Crystal; Theory; Remark; Migration energy of the substitutional sulfur–rhodium vacancy complex along [-111] [eV]; Migration energy of the substitutional sulfur–rhodium vacancy complex along [1-45] [eV]; Sulfur interstitial or interstitialcy migration barrier in the [-111] direction [eV]; Sulfur interstitial or interstitialcy migration barrier in the [1-45] direction [eV]
S diffusion along the Σ7 (321)[-111] symmetric tilt grain boundary in fcc Rh; GGA-PBEsol; the same calculation in r2SCAN missed its lab check; 1.06; 1.46; 1.53; 2.04